First-principles data

(201)-oriented Y5Ag2 surface in C2/c, No. 15 / DFT (r2SCAN) / surface energy σ: 1.1 J/m^2